{"compound": "anatase-type zirconium oxide", "space_group": "I41/amd, No. 141", "system": "(0 0 1) facet, 10.8 Å thick", "method": "HSE06@PBE", "electron affinity [eV]": 2.05, "experimental value": "ZrO2 (phase not stated): electron affinity = 2.5 eV"}
{"compound": "Li2TaSbO6", "space_group": "R-3, No. 148", "system": "(11-20) facet, 7.8 Å thick", "method": "DFT-PBE", "ionization potential [eV]": 7.15}
{"compound": "GeSnSiN4", "space_group": "Cm, No. 8", "method": "DFT-PBE", "density [g/cm³]": 6.081, "mean distance to the nearest neighbour [Å]": 1.946, "lattice constant a [Å]": 10.28, "lattice constant b [Å]": 5.925, "lattice constant c [Å]": 6.016, "β of the conventional cell [°]": 124.8}
{"compound": "In2GaAlSb4", "space_group": "R3m, No. 160", "method": "MACE-MPA-0 (machine-learned potential)", "elastic constant C44 [GPa]": 17.44, "Poisson's ratio (Hill average)": 0.299, "Vickers hardness (empirical estimate) [GPa]": 3.087, "longitudinal speed of sound in a polycrystal [km/s]": 3.728, "transverse speed of sound in a polycrystal [km/s]": 1.996, "elastic Debye temperature [K]": 207.1}
{"compound": "layered LiMoO2", "space_group": "R-3m", "system": "(11-20) surface, 4.1 Å film", "method": "DFT-PBEsol", "density of states within about 0.2 eV of the Fermi level [states/eV per atom]": 0.494}
{"compound": "periclase (magnesium monoxide)", "system": "(1 1 0) facet, 4.5 Å thick", "method": "rev-vdW-DF2", "surface energy [J/m²]": 2.69, "experimental value": "MgO (Fm-3m): surface energy = 1.2 J/m² (298 K)"}
{"compound": "Bi2Sb2Se3Te3", "space_group": "Cm", "system": "sheet, 2 layers", "method": "RPBE+D3", "theoretical smallest direct gap [eV]": 0.512}
{"compound": "Ta3NbV2AsP5", "space_group": "Cm", "method": "DFT-PBEsol", "density [g/cm³]": 8.954, "mean distance to the nearest neighbour [Å]": 2.456, "lattice constant a [Å]": 11.60, "lattice constant b [Å]": 3.269, "lattice constant c [Å]": 9.868, "β of the conventional cell [°]": 106.4}
{"compound": "TaNbC2", "space_group": "P-6m2, No. 187", "method": "DFT (LDA)", "remark": "doubtful: it includes the strain energy of another functional's geometry", "formation energy [eV per atom]": -0.45}
{"compound": "cadmium diarsenide (CdAs2)", "space_group": "I4122, No. 98", "system": "at a (001) biaxial strain of +1%", "method": "vdW-DF2", "remark": "doubtful: it relaxed to a cell whose proportions differ from the given one's by over 8%", "theoretical gap between filled and empty levels [eV]": 0.000}
{"compound": "Al2PSb", "space_group": "Cm, No. 8", "method": "DFT-PBEsol", "volume [Å³ per atom]": 24.6}
{"compound": "ZrSnSe4", "space_group": "C2/m", "method": "PBE+D3(BJ)", "formation energy [eV per atom]": -0.80}